{"formula": "theta-Al2O3", "sg": "C2/m", "xc": "PBEsol", "conduction-band effective mass [m₀]": 0.37}
{"formula": "chalcopyrite AgGaS₂", "case": "biaxial ε_∥ = -1.6%, (100) plane", "xc": "r²SCAN", "conduction-band effective mass [m₀]": 0.18}
{"formula": "HgWO₄", "sg": "Cmcm", "xc": "r²SCAN", "conduction-band effective mass [m₀]": 0.47}
{"formula": "Al4P3As", "sg": "R3m", "xc": "PBEsol", "conduction-band effective mass [m₀]": 0.32}
{"formula": "Ba4AsTe2I", "sg": "I4/mmm", "case": "on the lattice of Ba4SbTe2I", "xc": "mBEEF", "conduction-band effective mass [m₀]": 0.43}
{"formula": "AgCuAl₂S₄", "sg": "I4̄2m", "xc": "HSE06", "conduction-band effective mass [m₀]": 0.25}
{"formula": "InB₆As₇", "sg": "R3", "xc": "r²SCAN", "conduction-band effective mass [m₀]": 0.33}
{"formula": "SrMg₂Bi₂O₈", "sg": "R3̄", "xc": "PBEsol", "conduction-band effective mass [m₀]": 0.23}
{"formula": "C6H13ClN2", "sg": "Cmc21", "xc": "TASK", "conduction-band effective mass [m₀]": 1.61}
{"formula": "PbZrO₃", "sg": "P2₁/m", "case": "[010] axis strained uniaxially by -1.2%", "xc": "PBEsol", "remark": "doubtful", "conduction-band effective mass [m₀]": 0.55}
{"formula": "Li₂MgSiS₄", "sg": "I4̄", "case": "biaxial ε_∥ = +2%, (001) plane", "xc": "HSE06", "conduction-band effective mass [m₀]": 0.48}
{"formula": "Mg3Cd2HgSe6", "sg": "P3m1", "xc": "r²SCAN", "conduction-band effective mass [m₀]": 0.14}
{"formula": "CsBiSSe", "sg": "R3m", "case": "+1.6% biaxial strain in the (0001) plane", "xc": "r2SCAN+SOC", "conduction-band effective mass [m₀]": 0.25}
{"formula": "HgZn₄S₃Se₂", "sg": "Imm2", "xc": "r²SCAN", "conduction-band effective mass [m₀]": 0.14}
{"formula": "MgCdZn₂S₄", "sg": "R3m", "xc": "TASK", "conduction-band effective mass [m₀]": 0.26}
{"formula": "CuBS₂", "sg": "P2₁", "xc": "r²SCAN", "conduction-band effective mass [m₀]": 0.84}